Formula & Symmetry & System & Method & Mean distance to the nearest neighbour [Å] & Distance between the film's outermost nuclei [Å] & Shortest distance between two atoms [Å] \\
\hline
W4Cr5(100) surface & I4/mmm & t_film = 8.9 Å & r2SCAN & 2.455 & 7.517 & 2.147 \\